{"compound": "monoclinic HfO2", "system": "C-for-O substitution, O site type: 3 × Hf at mean 2.08 Å, spin polarization 1 μB at q = +5 and 0 μB at q = +4", "method": "HSE06", "remark": "it has rearranged away from the named sites; one charge is never the lowest (negative U); such energies were too low in their lab check", "vertical emission energy for radiative capture of an electron by the defect in charge state +5 [eV]": 1.41}